Calculated properties

PBEsol ΔSCF on r2SCAN geometries run on cuprite Cu2O, complex formed by Mg on the Cu site and Mg on the Cu site (MgCu–MgCu), charge +2, atom: Cu with 2 O at 2.05 to 2.08 Å and 4 Cu at 2.31 to 2.55 Å, part of the defect (remark: such values missed their lab check, which had only other elements) finished: core-level Cu 2p binding-energy shift (relative to the perfect crystal) = 0.88 eV
DD-PBE0 on HSE06 geometries run on monoclinic O2Zr (P2_1/c), complex formed by C on the O site and Mg on the Zr site (CO–MgZr), charge 0, spin 1, on the O site with 3 Zr at a mean 2.09 Å, about C1 symmetry, nucleus: Zr with 6 O at 2.04 to 2.32 Å and 1 C at 2.52 Å, 2.52 Å from the atom with the most spin (remark: the sign means little, as η is near 1) finished: quadrupole coupling eQVzz/h of ⁹¹Zr = -45.0 MHz
optB86b-vdW on r2SCAN geometries run on nickel silicide Ni2Si (Pnma), dissolved Al, Δμ_i ≤ 0 and vacancy E_f ≥ 0 as the only bounds on the rich limits, no limits from other compounds (remark: the same calculation in r2SCAN missed its lab check) finished: equilibrium activation energy of diffusion by Ni vacancies, from its most stable site (Ni-rich) = 4.81 eV, equilibrium activation energy of diffusion by Ni vacancies, from its most stable site (Si-rich) = 1.59 eV
r2SCAN molecular dynamics run on gallium nitride GaN (P6_3mc), recoiling N atom, WZ, 4 bonds to Ga, 192-atom cell, 0 K, knock-on ≈3° off [000-1], 3° from head-on with a bonded atom, impact parameter b = 0.1 Å to Ga 1.9 Å ahead, E_PKA = 74 eV, single run (remark: the pseudopotentials are a few % off in the closest collision) finished: distance of the struck atom from its site (at 293.17 fs) = 5.47 Å, distance of the struck atom from its site (at 437.86 fs) = 5.94 Å, distance of the struck atom from its site (at 657.65 fs) = 5.80 Å